DFT results

G0W0 with the Bethe-Salpeter equation (from r2SCAN) run on tetragonal ZnBe4(CN2)5 (I-4, #82) finished: calculated Eg^opt (G0W0+BSE) = 5.41 eV, calculated binding energy of the exciton associated with the optical gap = 0.76 eV
r2SCAN+rVV10, harmonic run on orthorhombic MgSe2 (Pnnm, #58) finished: min ω_opt(Γ) (r2SCAN, < 0 if imaginary) = 54 cm⁻¹, maximum Γ-point phonon frequency ω_max (r²SCAN, no non-analytic term correction) = 281 cm⁻¹, lowest wavenumber of the cell-doubling phonons calculated with r2SCAN (negative if imaginary) = 33 cm⁻¹, r2SCAN imaginary soft-mode frequency (most negative value, 0 if none) = 0 cm⁻¹, r²SCAN maximum phonon frequency ω_max = 312 cm⁻¹, r2SCAN phonon frequency averaged over all modes = 171 cm⁻¹